First-principles data

amorphous Al2O3 with 7.2 OH per nm², surface Al atom (bonded to 5 O, and to O of the adsorbate; 1.9 Å below the adsorbate-free surface's top heavy atom) beside intact adsorbed SiMe3(OEt), coverage 0.90 per nm²; HSE06 ΔSCF on r²SCAN+rVV10 geometries (remark: its lab check passed, but had no case like this; one small patch, and a learned potential made the glass; the surface is metastable, as it has a lower form); XPS chemical shift of Al 2p3/2 from the substrate component: 0.79 eV
pristine RuAl (110) facet, surface Al atom (bonded to 6 Ru and 4 Al, and to I of the adsorbate; 0.1 Å below the adsorbate-free surface's top heavy atom; one of 2 alike) beside intact adsorbed SiI4, 1.00 nm⁻² coverage; PBEsol ΔSCF on r²SCAN+rVV10 geometries (remark: its lab check passed, but had no case like this; at best metastable, as a reacted form is lower); XPS chemical shift of Al 2p3/2 from the substrate component: 0.32 eV
(101) face of alpha-cristobalite SiO<sub>2</sub> with 2.4 O-bound trimethylsilyl groups and 2.4 OH groups per square nanometre, Al atom (bonded to 3 C, and to O of the surface) of intact adsorbed AlEt3, 0.61 nm⁻² coverage; PBEsol ΔSCF on r²SCAN+rVV10 geometries (remark: not checked against measurements; one of several forms of this termination); Al 2p3/2 binding energy shift with respect to Al bound to 3 C in gas-phase triethylaluminum: -2.07 eV
pristine NiAl (110) facet, surface Al atom (bonded to 6 Ni and 3 Al, and to F of the adsorbate; 0.2 Å above the adsorbate-free surface's top heavy atom; one of 4 alike) beside intact adsorbed WF6, 1.08 nm⁻² coverage; PBEsol ΔSCF on r²SCAN+rVV10 geometries (remark: its lab check passed, but had no case like this; partly dissociated, with a bond stretched by over 18%; may be in another magnetic state; at best metastable, as a reacted form is lower); XPS chemical shift of Al 2p3/2 from the substrate component: 0.48 eV
pristine AlN (10-10) facet, surface Al atom (bonded to 3 N, and to C of the adsorbate; level with the adsorbate-free surface's top heavy atom; one of 2 alike) beside intact adsorbed RuCp2, 1.08 nm⁻² coverage; PBEsol ΔSCF on r²SCAN+rVV10 geometries (remark: its lab check passed, but had no case like this; partly dissociated, with a bond stretched by over 18%); XPS chemical shift of Al 2p3/2 from the substrate component: 0.38 eV
Si(100)-(2×1), with one F on each dimer atom, Al atom (in C2H6Al; bonded to 2 C, and to 2 F of the surface) of reacted AlMe3 (split into C2H6AlF (with F from the slab, on F) and CH3 (on Si)), coverage 0.85 per nm²; PBEsol ΔSCF on r²SCAN+rVV10 geometries (remark: not checked against measurements; other products may be lower); Al 2p3/2 binding energy shift relative to Al bonded to 3 C in gas-phase trimethylaluminum: 0.21 eV
bare a-InGaZnO<sub>4</sub> surface, Al atom (in C4H10Al; bonded to 2 C, and to 2 O of the surface) of reacted AlEt3 (split into C4H10Al (on O) and C2H5 (on Ga)), 0.86 nm⁻² coverage; r²SCAN ΔSCF on r²SCAN+rVV10 geometries (remark: not checked against measurements; one small patch, and a learned potential made the glass; other products may be lower); Al 2p3/2 binding energy shift with respect to Al bound to 3 C in gas-phase triethylaluminum: -0.73 eV; initial-state part of the Al 2p3/2 shift (relative to Al bonded to 3 C in gaseous AlEt3): 0.41 eV; final-state (screening) part of the Al 2p3/2 shift (relative to Al bonded to 3 C in gaseous AlEt3): -1.14 eV
adsorbate-free Ru (0001) facet, Al atom (in C4H10AlO; bonded to O and C, and to 2 Ru of the surface) of reacted AlMe2(OiPr) (split into C4H10AlO (on Ru) and CH3 (on Ru)), 0.99 nm⁻² coverage; PBEsol ΔSCF on r²SCAN+rVV10 geometries (remark: not checked against measurements; other products may be lower); core-level Al 2p3/2 binding-energy shift (relative to Al bonded to O and 2 C in gaseous AlMe2(OiPr), after adding the adsorbate-free surface's work function): -1.66 eV
adsorbate-free Mo (110) facet, Al atom (bonded to 2 C and Cl, and to 3 Mo of the surface) of intact adsorbed AlMe2Cl, 0.89 nm⁻² coverage; RPBE ΔSCF on r²SCAN+rVV10 geometries (remark: not checked against measurements; at best metastable, as a reacted form is lower); Al 2p3/2 core-electron binding energy shift (ΔCEBE) relative to Al attached to 2 C and Cl in an isolated (CH3)2AlCl molecule, once the adsorbate-free surface's work function is added: -3.08 eV
β-Si<sub>3</sub>N<sub>4</sub> (0001) facet functionalized with NH<sub>2</sub> at 6.0/nm² and NH at 6.0/nm², Al atom (bonded to 3 C, and to N of the surface) of intact adsorbed AlMe3, 0.67 nm⁻² coverage; PBEsol ΔSCF on r²SCAN+rVV10 geometries (remark: not checked against measurements); Al 2p3/2 binding energy shift relative to Al bonded to 3 C in gas-phase trimethylaluminum: -3.39 eV